First-principles data

formula	symmetry	system	method	E_strain [meV atom⁻¹]	average in-plane normal stress (+ tensile, − compressive) [GPa]
InKS2	Pna21	+2% (100) biaxial strain, out-of-plane dimension fixed	PET-OMAD-S+D3(BJ) (machine-learned potential)	5.245	1.518
GaIn4Sb2As3	Cm	-1% isotropic strain within the (100) plane	DFT (r2SCAN)	2.066	-1.089